Calculated properties

compound	space group	system	theory	result
LaGeBO5	P31	-	r2SCAN	highest infrared-active longitudinal optical mode frequency 1104 cm⁻¹
La2NTeF	I-4m2	at 600 K	r2SCAN	a-axis lattice thermal conductivity of a single 100 nm grain 2.1 W/m-K; lattice contribution to the thermal conductivity along b within one grain of size 100 nm 2.1 W/m-K; phonon thermal conductivity in the c direction inside one 100 nm grain 0.77 W/m-K
MgCuAl2	Cmcm	-	r2SCAN	high-frequency edge of the phonon DOS 342 cm⁻¹; phonon band centre 215 cm⁻¹; Debye temperature θ<sub>D</sub> from the average phonon frequency 412 K; width of the largest phonon bandgap 10 cm⁻¹; ZPE 40.0 meV/atom; constant-volume specific heat capacity at 298 K 0.639 J g⁻¹ K⁻¹
MgCdZn<sub>2</sub>Te<sub>4</sub>	I-42m	holes	HSE06 + SOC	maximum power factor per unit relaxation time (PF/τ) at 300 K 6.2 ×10¹⁰ W/(m K² s); maximum power factor per unit relaxation time (PF/τ) at 600 K 18 ×10¹⁰ W/(m K² s); maximum power factor per unit relaxation time (PF/τ) at 900 K 34 ×10¹⁰ W/(m K² s)